DFT results

We ran DFT (PBEsol) on L10 NiPt (P4/mmm) and found that its cell length a is 2.682 Å, its c-axis lattice parameter is 3.567 Å, its mass density is 16.43 g cm⁻³, its mean nearest-neighbour distance is 2.603 Å and its closest atom–atom distance is 2.603 Å.
When a neutral Ba vacancy (site 2 of 2) in Ba3P4 (Cc) (28-atom cell) is calculated with DFT (PBEsol) (remark: doubtful: the moment doesn't fit the electron count, so bands are partly filled on this k-mesh), the net μ_spin per cell is 0.546 μB and the largest atomic spin magnetic moment is 0.049 μB.
We ran hybrid DFT (HSE06) on an atomically thin sheet of BiSbSeTe₂ and found that its valence band maximum below the vacuum level is 5.5 eV.
When the neutral V_{As} defect (site 3 of 6) in In₅AlAs₆ (P1) (36-atom supercell, elemental reference states) is calculated with DFT (PBEsol), the formation energy E_f is 2.9 eV.
When the (001) facet of MgCuAs (P4/nmm) (slab thickness = 12.6 Å) is calculated with RPBE (remark: doubtful), the average DOS within approximately ±0.2 eV of the Fermi level is 0.075 states/eV per atom.
When the (110) facet of Li₃Cl₂I (I4/mmm) (slab thickness = 13.7 Å) is calculated with HSEsol, the computed band-gap energy is 5.6 eV.
We ran DFT (PBE) on AlMo (P2/m) and found that its average DOS within approximately ±0.4 eV of the Fermi level is 0.629 states/eV per atom.
When the Ga_{Cd} defect in SnCdSe₂ (P4/mmm) (on 1 of 8 sublattice sites) is calculated with DFT (r2SCAN) (remark: doubtful), the ΔE_sub is 0.4 eV.